Simulation summary

monoclinic hafnium oxide, W–S defect pair (W_Hf–S_O), charge 0, spin 1, on the O site with 3 Hf at a mean 2.08 Å, about C1 symmetry, nucleus: Hf with 7 O at 2.04 to 2.26 Å, 3.35 Å from the atom with the most spin / HSE06 (remark: hardly checked against measurements for such a metal; the isotropic part lacks core polarization) / principal component of A(¹⁷⁷Hf) with the smallest absolute value: 5.17 MHz / ¹⁷⁷Hf HFC principal value A_ii (second largest in magnitude): 5.57 MHz / ¹⁷⁷Hf principal hyperfine coupling constant (largest in magnitude): 6.08 MHz